PBE0-D3(BJ) gives gaseous In(SiCl3)Cl2 a dipole moment μ of 2.11 D, a HOMO energy level of -8.48 eV, a calculated energy difference between the LUMO and the HOMO of 5.93 eV, a zero point energy of 21.7 kJ/mol, a standard entropy S° at 298 K of 465 J/(mol K) and a harmonic frequency of the strongest IR band of 594 cm^-1.

PBE0-D3(BJ) predicts that gaseous GaBr3(NCMe) (NCMe: acetonitrile) has a dipole moment μ of 9.29 D, a HOMO energy level of -7.68 eV, a calculated energy difference between the LUMO and the HOMO of 6.45 eV, a zero point energy of 130.5 kJ/mol, a standard entropy S° at 298 K of 459 J/(mol K) and a harmonic frequency of the strongest IR band of 322 cm^-1.

ωB97X-D3(BJ) predicts that gaseous RhH(SiH3)(acac) (acac: acetylacetonate) has a molecular dipole moment of 0.45 D.

rev-vdW-DF2 predicts that gaseous Zn(C9H7N2)2 (C9H7N2 has SMILES c1ccc(-c2ccc[n-]2)nc1) (from the crystal with space group P41212, 4 formula units per primitive cell) has a molecular dipole moment of 4.09 D and a Zn-N bond length (avg.) of 2.005 Å.

PBE0-D3(BJ) predicts that gaseous WOCl4(OH2) has a dipole moment μ of 3.59 D, a HOMO energy level of -8.70 eV, a calculated energy difference between the LUMO and the HOMO of 4.11 eV, a zero point energy of 89.1 kJ/mol, a standard entropy S° at 298 K of 446 J/(mol K) and a harmonic frequency of the strongest IR band of 370 cm^-1.

ωB97M-V without VV10//ωB97X-D3(BJ) predicts that gaseous HfCl3 (name: hafnium trichloride) has a molecular dipole moment of 0.00 D.

scalar-relativistic r2SCAN gives an isolated pair of neutral Ga and Nb atoms (lowest electronic state found, positive if the Nb end is positive) a dipole moment with the atoms 0.7 Å apart of 4.28 D, a dipole moment with the atoms 0.8 Å apart of 4.64 D, a dipole moment with the atoms 0.9 Å apart of 5.56 D, a dipole moment with the atoms 1 Å apart of 5.45 D, a dipole moment with the atoms 1.1 Å apart of 5.20 D and a dipole moment with the atoms 1.2 Å apart of 4.94 D.

PBE0-D3(BJ) predicts that gaseous AlF3(CO) has a dipole moment μ of 3.30 D, a HOMO energy level of -11.13 eV, a calculated energy difference between the LUMO and the HOMO of 8.29 eV, a zero point energy of 40.0 kJ/mol, a standard entropy S° at 298 K of 344 J/(mol K) and a harmonic frequency of the strongest IR band of 913 cm^-1.